First-principles data

Task: estimate the r²SCAN+rVV10 result for 6-atom bismuth cluster on the (111) surface of iridium (lowest-energy structure lying parallel to the surface).
Answer: shortest Bi-Bi distance within the cluster 3.26 Å, shortest distance to a surface Ir atom 2.64 Å, net Bader charge on the cluster 2.49 e, net Hirshfeld spin moment on the cluster 0.0 μB and adhesion energy against the free cluster frozen in this shape (positive if bound) 19.33 eV

Task: estimate the HSE06 on r²SCAN geometries result for an extra Rh atom in amorphous SrTiO3 (Fermi level at mid-gap) (remark: not checked against measurements; a learned potential made the glass).
Answer: most stable charge state 1 e

Q: What does r²SCAN+rVV10//rev-vdW-DF2 give for the reaction Al(N(CH3)2)3* → Al(N(CH3)2)2* + N(CH3)2* on Al-terminated θ-CuAl2(001) precovered with 2.2 Me-amd per nm² (1.83 nm² cell, Me-amd: N,N'-dimethylacetamidinate) (remark: the same calculation in rev-vdW-DF2 missed its lab check on clean surfaces' barriers; the layer has a lower arrangement that the search missed; the layer rearranges into a higher form than its reference, and a lower one may exist; any barrier to entering the layer is left out)?
A: The energy of the transition state relative to the gas-phase reactant is -0.77 eV.

Q: What does rev-vdW-DF2 give for NiCp(NO) adsorbed on Ni/Si-terminated NiSi(111) precovered with 2.6 Si per nm² (1.16 nm² cell) (remark: an adsorbed state may be short-lived)?
A: The shortest bond from adsorbate Ni to surface Si is 2.37 Å, the shortest bond from adsorbate Ni to surface Ni is 2.60 Å, the shortest bond from adsorbate N to surface Si is 1.81 Å, the shortest bond from adsorbate O to surface Si is 1.78 Å, the longest Ni-C bond length within the adsorbate is 2.16 Å and the longest C-C bond length within the adsorbate is 1.45 Å.

Task: estimate the ωB97M-V//r²SCAN+rVV10 result for the reaction HfBr4* → Hf vacancy + HfBr4(g) at a top Hf atom (originally bonded to 6 F; already out on the surface, 6.3 Å from its lattice site) on F-covered monoclinic HfO2(-111), 18.3 F atoms/nm² (rebuilt surface geometry, in-plane cell area 1.31 nm²) (remark: not checked against measurements; a state may be metastable; the surface has many rebuilt forms, and lower ones may exist; the surface is metastable, as it has a lower form).
Answer: desorption energy of the etch product 2.37 eV

Task: estimate the LAK on r²SCAN geometries result for a Ga atom (bonded to 4 O; 3.11 Å from the defect) at an O vacancy with one H 3.0 Å away (charge -1; as H on metal; the missing O was bonded to 1 In and 2 Zn; the metals nearest to the vacant site are In at 1.5 Å, Zn at 1.7 Å, Zn at 2.6 Å, Ga at 3.1 Å and Zn at 3.1 Å) in amorphous multicomponent oxide with In, Ga and Zn cations in a mole ratio of 1:1:4 (remark: such values missed their lab check; a learned potential made the glass; metals trap two of the electrons, and in HSE06 such forms are almost never as stable as charge +1).
Answer: quadrupole coupling C_Q of ⁷¹Ga 22.4 MHz

Q: What does transition-state theory on rev-vdW-DF2//r²SCAN+rVV10 give for the etch step HCl(g) → Cl (on 1 Al) + H (on 1 O), with the surface's O-Al and O-Al parted (HCl splitting its H-Cl bond, starting over Al and O) on amorphous Al2O3 with 7.2 F per nm² (1.11 nm² cell) (remark: not checked against measurements; a lower path may exist; a surface atom is also pulled from its site; one patch of a glass that a learned potential made; the surface is metastable, as it has a lower form)?
A: The log10 of the rate of crossing the barrier in s⁻¹ (from the gas at 1 Torr, per free site, 250 °C) is 4.9, the log10 of the rate of crossing the barrier in s⁻¹ (from the gas at 1 Torr, per free site, 600 °C) is 4.1, the log10 of the rate constant of crossing the barrier in s⁻¹ (from the adsorbed state, 25 °C) is 6.8, the log10 of the rate constant of crossing the barrier in s⁻¹ (from the adsorbed state, 250 °C) is 9.5 and the log10 of the rate constant of crossing the barrier in s⁻¹ (from the adsorbed state, 600 °C) is 10.9.

Q: What does r²SCAN give for an O atom (bonded to 3 In and 1 Zn; 3.22 Å from the defect) at an O vacancy (charge 0; the missing O was bonded to 3 In; nearest metals In at 1.6 Å, In at 1.7 Å, In at 2.0 Å and In at 3.8 Å) in amorphous ternary oxide containing indium and zinc in a mole ratio of 5 to 1 (remark: such values missed their lab check; a learned potential made the glass)?
A: The quadrupole coupling C_Q of ¹⁷O is 0.81 MHz and the field-gradient asymmetry η is 0.89.

Task: estimate the r²SCAN molecular dynamics result for the recoil ejection of GaCl from the surface of initially bare amorphous InGaZnO4, then with 7.7 HCl per nm² added (kick along the outward normal to the group GaCl as a whole with ligands that it shared with its neighbours, which has 3 Ga-O, 1 Ga-Cl and 1 Cl-Zn bonds to the surface and whose Ga lies 4.11 Å below the highest atom, 1.16 nm² cell at 0 K) (remark: not checked against measurements; may be off, as the trajectory didn't conserve energy well; a learned potential made the glass).
Answer: outward kinetic energy left to the GaCl2(OH) once it has escaped (estimated after a recoil of 12.54 eV) 0.41 eV

Q: What does one-shot HSE06 on r²SCAN+rVV10 orbitals and geometries give for a free-standing wurtzite (P6_3mc) GaN(0001) slab with 7 cation layers (2×2 lateral cell of 35 Å², positive face decorated with OH⁻ and negative face with H⁺, 3 per face per cell) (remark: not checked against measurements)?
A: The surface energy (mean of both faces, relative to the crystal and free H2O at 0 K) is 0.29 J/m2 and the energy relative to the bulk wurtzite (P63mc) phase and free H2O at 0 K is 45.7 meV per cation.

Task: estimate the r²SCAN+rVV10 result for Li-Y co-doped wurtzite ZnO with 8.33% Li and 8.33% Y on the cation sites (zero stress, one Zn40Li4Y4O48 special quasirandom structure (SQS), single-domain) (remark: this method missed its lab check).
Answer: piezoelectric constant d33 25.2 pm/V, piezoelectric constant d31 -11.6 pm/V, piezoelectric constant d15 -16.6 pm/V and piezoelectric constant d33,f of a clamped film (along c) 10.54 pm/V

Task: estimate the DD-r²SCAN result for a vacancy of Si next to interstitial H in β-Si3N4 in P63/m (net spin 0 μB at charge +1 and 1 μB at charge 0, in a metastable form at charge 0) (remark: the same atoms are lower as another defect; such values missed their lab check).
Answer: vertical emission energy if radiative (electron capture at charge +1) 3.54 eV, vertical photoionization energy (electron release from charge 0) 6.45 eV, vertical emission energy if radiative (hole capture at charge 0) 0.50 eV and vertical photoionization energy (hole release from charge +1) 3.41 eV

Q: What does transition-state theory on r²SCAN+rVV10 give for the reaction Hf-O + H2 → Hf-H + H-O of one molecule with one Hf-O bond in amorphous-phase Hf2Si2O5N2 (one typical scissile bond (2.17 Å), attack at Hf bearing 6 O and 1 N, leaving-group O attached to 1 Si and 2 Hf at 98° and 121° to the scissile bond) (remark: not checked against measurements; a learned potential made the glass; other bonds change too; the search is unsure in glasses with a metal; includes the molecule's move from another atom, where it may react more easily; the attacked bond doesn't fully break; no tunnelling or back reaction)?
A: The log10 of the rate constant in s⁻¹ (once the molecule is beside the bond, 400 °C) is 1.1 and the log10 of the rate constant in s⁻¹ (once the molecule is beside the bond, 900 °C) is 6.0.

Q: What does ωB97M-V/SMD//B3LYP-D4 give for the reaction of H3PO4(aq) with the low-k SiOCH model cluster Si(CH3)(OH)2-OSiH3 that cleaves the Si–O bond (microsolvated by 4 extra waters, 1 mol/L etchant, associative route, not the most favorable path found) (remark: this method missed its lab check)?
A: The Gibbs energy barrier at 25 °C (largest rise from the reactants or any minimum reached first) is 89.1 kJ/mol.

Task: estimate the DD-r²SCAN + one-dimensional multiphonon theory with HSE06 coupling result for Bi_{Y} in C-type yttria (on Y bonded to 6 O at 2.28 Å on average, magnetization 0 μB per cell at charge -2 and 1 μB per cell at charge -3, not the lowest-energy form at charge -3) (remark: one charge is never the lowest (negative U); such values missed their lab check badly, and real capture can be far faster).
Answer: direct multiphonon capture cross-section at 300 K (electron capture at charge -2) 2.2e-22 cm²

Task: estimate the RPBE on rescaled rev-vdW-DF2 geometries result for O at a subsurface interstitial site of Cu(111) (O coverage 9.9 atoms/nm² (5 per cell), most weakly bound atom at its most stable subsurface site within 2.15 Å of the surface, the rest staying adsorbed) (remark: the same calculation in rev-vdW-DF2 missed its lab check on pure metals; the layer reconstructs the surface, and other reconstructions may be lower; a host atom moved far off its site; metastable, as a structure with a displaced host atom lies lower; reference state: metastable, as a structure with a displaced host atom lies over 1 eV lower).
Answer: energy relative to O on the surface -0.56 eV